First-principles data

r²SCAN gives O6 Pt1 Sr2 Zn1 (I4/m) a ρ_calc of 7.12 g cm⁻³. r²SCAN predicts that Eu1 Ni2 Sb2 (I4/mmm) has a ρ_calc of 8.30 g cm⁻³. r²SCAN gives Au1 Sn2 Sr1 Zn1 (I-4m2) a ρ_calc of 7.82 g cm⁻³. r²SCAN predicts that B2 Ir5 Mg2 Zn1 (P4/mbm) has a ρ_calc of 14.1 g cm⁻³. r²SCAN+U gives O11 U1 W3 (Pmma) a ρ_calc of 7.89 g cm⁻³. r²SCAN gives Ce1 F1 S1 (P4/nmm) a ρ_calc of 5.72 g cm⁻³. In the lab, Ce1 F1 S1 (P4/nmm) shows a density of 5.678 g/cm³ (tetragonal PbFCl type, X-ray density). r²SCAN predicts that C2 O1 Zr8 (C2/m) has a ρ_calc of 6.40 g cm⁻³. r²SCAN predicts that Zn5Ga4 (I4/mmm) (remark: elastically unstable) has a ρ_calc of 6.81 g cm⁻³. r²SCAN predicts that Bi2 Rh1 S4 (C2/m) has a ρ_calc of 6.82 g cm⁻³. r²SCAN predicts that Ag1 Ca2 Ga7 (P-4m2) has a ρ_calc of 5.67 g cm⁻³. r²SCAN gives Al1 Ba4 Cu3 (Pmm2) a ρ_calc of 4.82 g cm⁻³. r²SCAN predicts that Ba2 In1 O6 Pt1 (R-3m) has a ρ_calc of 7.64 g cm⁻³. r²SCAN+U+rVV10 predicts that Cl6 Rb2 W1 (C2/m) has a ρ_calc of 3.85 g cm⁻³. r²SCAN gives IrPdCuSn (F-43m) (remark: elastically unstable) a ρ_calc of 13.2 g cm⁻³. r²SCAN predicts that chiolite (Na5Al3F14) has a ρ_calc of 3.06 g cm⁻³. In the lab, it shows a density of 2.99 g/cm³ (chiolite). r²SCAN gives Ba1 O4 S1 (I4_1/amd) a ρ_calc of 4.48 g cm⁻³. As measured, Ba1 O4 S1 (rhombic, Pnma) has a density of 4.5 g/cm³. r²SCAN predicts that Na1 O8 Rb2 (C2/m) has a ρ_calc of 2.83 g cm⁻³. r²SCAN gives Gd5 Rh3 (P6_3/mcm) a ρ_calc of 9.54 g cm⁻³. r²SCAN gives Ge1 O6 Ti2 (P4_2/mnm) a ρ_calc of 4.85 g cm⁻³. r²SCAN+rVV10 gives C8H9BCuF6N4 (P4/nbm) a ρ_calc of 1.93 g cm⁻³. r²SCAN gives Ga4 Ge2 Yb1 (I4cm) a ρ_calc of 7.18 g cm⁻³. r²SCAN+rVV10 predicts that Mo1 O8 V2 (Cm) has a ρ_calc of 3.80 g cm⁻³. r²SCAN gives B2 Fe5 Ga2 (Cmce) a ρ_calc of 7.50 g cm⁻³. r²SCAN+U predicts that Sr4Fe3RuO12 (P4/mmm) has a ρ_calc of 5.73 g cm⁻³. r²SCAN gives Ba5Ga6O14 (Cmc21) a ρ_calc of 5.45 g cm⁻³. r²SCAN+U gives Ba3 Co4 O12 Sr1 (Pmm2) a ρ_calc of 5.95 g cm⁻³. r²SCAN predicts that Ge1 In3 Pd4 Sr2 (P-4m2) has a ρ_calc of 7.46 g cm⁻³. r²SCAN gives Ba2 Ir3 Ni1 Sn4 (P-4m2) a ρ_calc of 9.91 g cm⁻³. r²SCAN+U gives Ba2Cu3CmO6 (P4/mmm) a ρ_calc of 7.45 g cm⁻³, a total magnetic moment of 0.00 μB per formula unit and a SOC-corrected formation energy of -2.115 eV/atom. r²SCAN predicts that Ag2 Au4 Ca1 Sn1 (R-3m) (remark: elastically unstable) has a ρ_calc of 12.3 g cm⁻³. r²SCAN predicts that Ge4 Ni1 (I4/mmm) has a ρ_calc of 6.78 g cm⁻³. r²SCAN predicts that Na2ZnP2O7 (P42/mnm) has a ρ_calc of 3.11 g cm⁻³.